Compound, Space group, Method, Calculated band-gap energy [eV]
Ga₃CuIr₄, "I4/mmm, tetragonal", HSE06, 0.00